First-principles data

Within HSE06 ΔSCF on r²SCAN+rVV10 geometries, a surface Hf atom (bonded to 5 O, and to N of the adsorbate; 1.1 Å below the adsorbate-free surface's top heavy atom) beside the adsorbed product of the step Hf(NMe2)3* → Hf(NMe2)2* + NMe2* (earlier: Hf(NMe2)4 dissociates at its bond to NMe2) on pristine (-111) facet of m-HfO2 (surface coverage 0.76 nm⁻²) (remark: its lab check passed, but had no case like this; its calibration, in a metal, may not carry over; the product may have lower forms; less sure for a transition metal in a compound) is found to have a binding energy Eb of the hafnium 4f7/2 level with respect to the vacuum level of the surface without adsorbates (calibrated to one measured line) of 21.54 eV.